Computed values

gaseous Sc(Me-amd)Cp2, Me-amd: N,N'-dimethylacetamidinate
functional: PBE0-D3(BJ)
central Sc to ligand N bond distance: 2.175 angstrom
shortest Sc-C distance from centre to ligand: 2.480 angstrom
length of the longest bond between the Sc center and a ligand C atom: 2.501 angstrom
IAO partial charge of the central Sc atom: 1.29 e
Bader atomic charge at the Sc centre: 1.90 e

product complex of the gas-phase ligand exchange Sc(N(CH3)2)3 + AlH3 → ScH(N(CH3)2)2 + AlH2(N(CH3)2), spin-zero state
functional: ωB97X-D3(BJ)
length of the Sc–N bond that is cleaved in the reaction: 2.18 angstrom
Sc-N Mayer bond order (bond broken by the reaction): 0.48
length of the Al–H bond that is cleaved in the reaction: 4.38 angstrom
Al-H Mayer bond order (bond broken by the reaction): 0.00
r_Sc–H (bond formed during the reaction): 1.86 angstrom
Mayer bond order (MBO) of the Sc–H bond created during the reaction: 0.99

gaseous Sc(NH2)3⁻, doublet, anion of: triamidoscandium
functional: ωB97X-D3(BJ)
remark: the ion is at best metastable
center–ligand internuclear distance R(Sc–N): 2.043 angstrom
smallest N–Sc–N bond angle: 112 °
widest N–Sc–N angle: 113 °

gaseous Sc(NH2)2⁻, singlet, anion of: diamidoscandium
functional: ωB97X-D3(BJ)
center–ligand internuclear distance R(Sc–N): 2.005 angstrom
θ(N–Sc–N): 125 °

the second transition state in the aqueous cleavage of the Sc-N bond of Sc(OH)2(H2O)-NHSc(OH)2(H2O) (a cluster model of ScN) by HF2⁻, 3 further explicit waters, etchant at 1 mol/L, a path on which the metal first binds the new group; at this point: Sc-F forms
functional: B3LYP-D4/C-PCM
Sc(central)–N(leaving) bond length: 2.159 angstrom
magnitude of the imaginary vibrational frequency: 106 cm⁻¹
scandium–fluorine separation along the forming bond: 3.015 angstrom
∠(forming bond, bond to LG): 140 °

second transition state of Sc-N bond breaking during aqueous etching of ScN with H3PO4 (modeled by the Sc(OH)2(H2O)-NHSc(OH)2(H2O) cluster), 3 further explicit waters, etchant at 1 mol/L, a path on which the metal first binds the new group; at this point: Sc-O forms
functional: B3LYP-D4/C-PCM
Sc(central)–N(leaving) bond length: 2.202 angstrom
magnitude of the imaginary vibrational frequency: 106 cm⁻¹
scandium–oxygen separation along the forming bond: 3.024 angstrom
∠(forming bond, bond to LG): 94 °

transition state in the aqueous cleavage of the Sc-N bond of Sc(OH)2(H2O)-NHSc(OH)2(H2O) (a cluster model of ScN) by water, 3 further explicit waters, in pure water, hydrolysis; at this point: Sc-N breaks and H transfer
functional: B3LYP-D4/C-PCM
Sc(central)–N(leaving) bond length: 2.854 angstrom
magnitude of the imaginary vibrational frequency: 141 cm⁻¹

ScN model cluster Sc(OH)2(H2O)-NHSc(OH)2(H2O) at the first transition state of its scandium–nitrogen bond cleavage by HCl in aqueous medium, 3 further explicit waters, etchant at 1 mol/L, its parts already together, a path on which the metal first binds the new group; at this point: Sc-Cl forms
functional: B3LYP-D4/C-PCM
Sc(central)–N(leaving) bond length: 2.178 angstrom
magnitude of the imaginary vibrational frequency: 66 cm⁻¹
scandium–chlorine separation along the forming bond: 3.450 angstrom
∠(forming bond, bond to LG): 82 °